Simulation summary

When RhYP [P-62m] is calculated with DFT-PBE, the formation energy is -1.25 eV/atom.
We ran DFT-r2SCAN on K3Na3La4O9 [R3m] and found that its formation energy is -2.58 eV/atom.
When GeO [Pca21] is calculated with vdW-DF3-opt2, the formation energy is -1.31 eV/atom. In the lab, GeO (phase not stated) shows a formation enthalpy of -262 kJ/mol, or -1.36 eV/atom (298 K).
We ran DFT-PBE on ThAl [Cmcm] and found that its formation energy is -0.32 eV/atom.
When Ga2Ni2Ge [P-3m1] is calculated with DFT-r2SCAN, the formation energy is -0.31 eV/atom.
When claudetite II (As2O3) [P21/c] is calculated with DFT-r2SCAN, the formation energy is -1.26 eV/atom. In the lab, As2O3 (P21/c) shows a formation enthalpy of -313 kcal/mol for As4O6, or -1.36 eV/atom (monoclinic, 298 K).
When Cu2Ge5Se12 [I-4] is calculated with DFT-r2SCAN, the formation energy is -0.26 eV/atom.
When SnAcLi2 [Fm-3m] is calculated with DFT-r2SCAN, the formation energy is -0.47 eV/atom.
When ThScAsTe2 [Cmcm] is calculated with DFT-r2SCAN, the formation energy is -1.43 eV/atom.
We ran DFT-r2SCAN on Re3W3Hf2Y [P-3m1] and found that its formation energy is -0.23 eV/atom.
When InCu2LuO4 [R-3m] is calculated with DFT-r2SCAN, the formation energy is -1.95 eV/atom.
We ran DFT-r2SCAN on CuPt [Pm-3m] and found that its formation energy is -0.12 eV/atom.
When YbCs2I4 [I4/mmm] is calculated with r2SCAN+rVV10, the formation energy is -1.77 eV/atom.
We ran DFT-r2SCAN on bismuth indate (BiInO3) [Pnma] and found that its formation energy is -1.53 eV/atom.
When strontium nickelate (SrNiO3) [C2/m] is calculated with r2SCAN+U, the formation energy is -1.86 eV/atom.
We ran r2SCAN+rVV10 on Ba4GeAs4 [P-43n] and found that its formation energy is -1.21 eV/atom.